Simulation summary

According to HSE06 at r2SCAN's lattice, a complex of interstitial C and N at an interstitial site in 4H-SiC (4H polytype, -1 charge state, C1 symmetry) has a bond length N-C (at the defect) of 1.443 Å and a mean distance from C to 2 C neighbours (for the defect's C) of 1.530 Å.
According to ωB97M-V//ωB97X-D3(BJ), the homogeneous gas-phase protolytic reaction between CuCl and CH₃OH producing Cu(CH₃O) and HCl (remark: this method missed its lab check on transition metals' reaction enthalpies) has a reaction enthalpy at 298 K of 131.2 kJ/mol, a Gibbs energy of reaction at 100 °C and 1 bar of 131.9 kJ/mol, a Gibbs energy of reaction at 200 °C and 1 bar of 132.0 kJ/mol, a Gibbs energy of reaction at 300 °C and 1 bar of 132.0 kJ/mol and a Gibbs energy of reaction at 400 °C and 1 bar of 132.0 kJ/mol.
According to r2SCAN+rVV10, 1,2-ethanedithiol adsorbed on bare TiN(100) (1.16 nm² cell) (remark: its electronic state is in doubt) has a shortest distance from the molecule's S to the surface's Ti of 2.69 Å and a net Bader charge of the adsorbed molecule of -0.04 e.
At the LAK on r2SCAN geometries level, a Ga atom (neighbours O at 1.81, 1.85, 1.85 and 1.93 Å; nearest metal Zn at 2.88 Å; 6.28 Å from the defect) at an O vacancy holding one H (charge 0; as H on metal; the missing O was bonded to 1 In, 1 Ga and 1 Zn; nearest metals Zn at 1.8 Å, In at 2.4 Å, Ga at 2.8 Å, In at 3.2 Å and Zn at 3.4 Å) in a-InGaZnO₄ at a low density of 5.53 g/cm³ (remark: not checked against measurements; a learned potential made the glass; it may ionize in a larger cell; the isotropic part lacks core polarization; this form is never the stable one in HSE06) shows an isotropic ⁶⁹Ga hyperfine coupling of 58.9 MHz, a principal ⁶⁹Ga hyperfine value (smallest in size) of 57.2 MHz, a principal ⁶⁹Ga hyperfine value (middle in size) of 57.4 MHz and a principal ⁶⁹Ga hyperfine value (largest in size) of 62.1 MHz.
According to DFT (r2SCAN), Ti in the fcc-Cu Σ9(111)/(1̄1̄5)[11̄0] asymmetric tilt GB (1.00 nm² per solute atom) (remark: not checked against measurements) has a free-surface segregation energy from a substitutional site in bulk Cu (negative if bound) (solute at its most stable site on either fracture surface) of -0.15 eV.
According to r2SCAN+rVV10, a surface Mo atom (bonded to 10 Mo, and to C and O of the adsorbate; 0.1 Å above the adsorbate-free surface's top heavy atom; one of 3 alike) beside the adsorbed product of the step Co(C5H5)(CO)* → Co(C5H5)* + CO* (earlier: CoCp(CO)2 dissociates at its bond to CO) on bare Mo(110) (coverage 0.89 per nm²) (remark: the product may have lower forms) has a shortest bond length Mo-Mo of 2.64 Å, a longest bond length Mo-Mo of 3.24 Å, a bond length Mo-C (to the adsorbate) of 2.33 Å and a bond length Mo-O (to the adsorbate) of 2.38 Å.
According to harmonic transition-state theory on r2SCAN+rVV10//rev-vdW-DF2, the AlCl₂ + CuCl → AlCl₃ + Cu reaction with all species adsorbed on Al-terminated θ-CuAl₂(001) (remark: the same calculation in rev-vdW-DF2 missed its lab check on barriers) has a log10 of the forward rate constant in s⁻¹ (200 °C, per site at unit coverages) of 8.9, a log10 of the forward rate constant in s⁻¹ (300 °C, per site at unit coverages) of 9.5 and a log10 of the forward rate constant in s⁻¹ (400 °C, per site at unit coverages) of 10.0.
At the rev-vdW-DF2//r2SCAN+rVV10 level, initially bare Al(100), after adsorbing 9.4 O per nm² (1.27 nm² cell) (remark: a rebuilt layer, which a real surface needn't reach; r2SCAN+rVV10 missed its lab check on level shifts) shows a work function of 3.99 eV and a change in work function from the unmodified surface of -0.45 eV.
According to DFT (r2SCAN), a complex of Sn on a lattice site and N at an interstitial site in diamond cubic Si (Fd3̄m) (charge 0, Cs symmetry, local vibrational mode: the 2nd highest of 3) has a harmonic wavenumber of 789 cm-1, a harmonic wavenumber (64-site cell, one k-point) of 780 cm-1, a harmonic wavenumber (¹⁵N in place of ¹⁴N at the defect's N) of 770 cm-1 and a harmonic wavenumber (³⁰Si in place of ²⁸Si at a Si 1.73 Å from the defect's N) of 785 cm-1.
According to r2SCAN+rVV10, tetragonal (P42/nmc) HfO2 with N on 3.12% of the anion sites and compensating vacancies on 1.56% of the O sites (clamped to the polar phase's (111) plane at 0% biaxial strain, in its own lowest orientation, Hf32O61N2 cell) (remark: not checked against measurements; the tetragonal cell is distorted, and is tetragonal only on average) has a shortest edge of the pseudocubic cell of 5.071 Å, a middle edge of the pseudocubic cell of 5.087 Å and a longest edge of the pseudocubic cell of 5.151 Å.
According to r2SCAN-D4//ωB97X-D3(BJ), the gas-phase reaction HF + Si(OSiH3)3 → H + SiF(OSiH3)3 (second reactant: a molecular model of an E′ centre, which is a threefold Si with an unpaired electron; surface modeled: silica) (remark: not checked against measurements) has an activation enthalpy at 298 K (from separated reactants, doublet path) of 32.8 kJ/mol.
According to r2SCAN-D4//ωB97X-D3(BJ), the gas-phase dissociation IrOF3 → IrOF2 + F (remark: not checked against measurements) has a bond dissociation energy at 0 K of 3.21 eV.
According to PBE0-D3(BJ)/SMD//B3LYP-D4 with no outer waters and a literature proton hydration energy, the deprotonation of [Zn(OH)₂(H₂O)₃] in water to give [Zn(OH)₃(H₂O)]⁻, H₂O and H⁺ (remark: the same calculation in ωB97M-V/SMD missed its lab check; the method's mean absolute error on like measurements is 4.1 log units) has a pKa at 25 °C of 10.8.
According to DD-PBE0, a substitutional nitrogen impurity (N_O) in an amorphous oxide of In and Ga in the atomic ratio 3:1 (site average) (remark: a learned potential made the glass; not checked against measurements, and a related check on crystals missed; the sites that gave a value needn't be typical) has a reaction energy of filling the O vacancy (negative if favourable) (from ½N2, charge 0 when empty and -1 when filled, Fermi level at the conduction band minimum) of 0.13 eV.
According to B3LYP-D4/C-PCM, the intermediate in the aqueous cleavage of the Ge-Ge bond of GeH(SiH3)2-GeH3 (a cluster model of SiGe) by OH⁻ (3 further explicit waters, etchant at 1 mol/L, direct path with no adduct; at this point: with the bond broken and a new group on the center) has a Ge-Ge distance (bond to the leaving group) of 3.108 Å, a Ge-O distance (new bond) of 1.932 Å and an angle between the new bond and the bond to the leaving group of 175 degrees.
According to r2SCAN+rVV10//rev-vdW-DF2, the reaction Ta((CH3)3CN)(NH2)* → Ta((CH3)3CN)* + NH2* on N-terminated ε-TaN(10-11) (remark: this method puts whole depositions too far uphill) has a reaction energy (each species adsorbed separately) of 0.19 eV.
According to DD-PBE0 on HSE06 geometries, H at an interstitial site in monoclinic HfO₂ (charge 0, spin 1/2, about C1 symmetry, nucleus: Hf with 7 O at 2.05 to 2.26 Å and 1 H at 2.13 Å, 2.13 Å from the atom with the most spin) (remark: this charge is never the stable one; the isotropic part lacks core polarization) has an isotropic ¹⁷⁷Hf hyperfine coupling a of 19.6 MHz and an axial ¹⁷⁷Hf hyperfine coupling b (A∥ = a + 2b) of 7.76 MHz.
According to HSE06//r2SCAN+rVV10, the reaction O(g) → O(surface) on 1L-MoS₂ after adsorption of 5.7 O/nm² (simulation cell with a 1.40 nm² cross-section parallel to the surface) (remark: not checked against measurements; a rebuilt layer, which a real surface needn't reach) has a mean reaction energy (from zero up to this coverage) of -3.47 eV.
According to rev-vdW-DF2, Rh(cyclo[C(CH₂)CHCHCHCH]) on the Rh(211) surface has a shortest bond from adsorbate Rh to surface Rh of 2.55 Å, a shortest bond from adsorbate C to surface Rh of 2.14 Å, a Rh-C bond length within the adsorbate of 2.04 Å and a longest C-C bond length within the adsorbate of 1.49 Å.
According to ωB97M-V//ωB97X-D3(BJ), the gas-phase dissociative electron attachment e⁻ + Rh(Me-amd)(CO) → Rh(CO) + Me-amd⁻ (Me-amd: N,N'-dimethylacetamidinato) (remark: not checked against measurements) has a thermochemical threshold energy at 0 K of 1.34 eV.
At the transition-state theory on ωB97M-V//r2SCAN+rVV10 level, the reaction O-H* + Mo(NtBu)2(NMe2)2 → O-Mo(NtBu)(NHtBu)(NMe2)2* (addition across a double bond) on α-cristobalite SiO₂(101) with 4.9 Q3 silanols (single Si-OH) per nm² (cell cross-section 1.63 nm² parallel to the surface) (remark: not checked against measurements) shows a log10 of the rate constant of crossing the barrier in s⁻¹ (from the adsorbed state, 100 °C) of 7.6, a log10 of the rate constant of crossing the barrier in s⁻¹ (from the adsorbed state, 200 °C) of 8.7, a log10 of the rate constant of crossing the barrier in s⁻¹ (from the adsorbed state, 300 °C) of 9.4 and a log10 of the rate constant of crossing the barrier in s⁻¹ (from the adsorbed state, 400 °C) of 9.8.
According to RPBE//r2SCAN+rVV10, the etch step NF3(g) → F (on 1 Al) + NF2 (on 1 O) (NF3 breaking its N-F bond) on bare alpha-Al₂O₃(0001) (simulation cell with a 1.37 nm² cross-section parallel to the surface) (remark: not checked against measurements; a lower path may exist) has an activation barrier (from the adsorbed state) of 0.25 eV, a transition-state energy (relative to the separated reactants) of 0.20 eV, a reverse barrier of 1.32 eV and an overall barrier (largest rise from any state to a later one) of 0.25 eV.
According to RPBE-D3//r2SCAN+rVV10, BuSH adsorbed on hydroxylated monoclinic ZrO2(-111), with 4.5 bridging OH per nm² (adsorbed as the whole molecule, 0.75 per square nanometre) (remark: not checked against measurements; at best metastable, as a reacted form is lower in r2SCAN+rVV10; a bond of the surface opens) has an adsorption energy (negative if bound) of -1.05 eV.
According to ωB97M-V//r2SCAN+rVV10, the reaction [C5H7O2]* + Ru(chd)(CO)3 → [C5H7O2]Ru(chd)(CO)2* + CO (Ru(chd)(CO)3 = tricarbonyl(1,3-cyclohexadiene)ruthenium) at a full inhibitor layer of acetylacetone (enol) (bound by Hacac + NH2* → C5H7O2* + NH3; 3.4 per nm²) on non-crystalline Si₃N₄ with 4.3 surface NH₂ and 4.3 surface NH per square nanometer (cell footprint 1.16 nm²) (remark: not checked against measurements; its edge-sharing tetrahedra may be unusually reactive; one patch of a glass that a learned potential made; the slab has a lower form) has a reaction energy (from the separated reactants to the adsorbed products) of 0.45 eV and a reaction energy (from the separated reactants to the separated products) of 0.62 eV.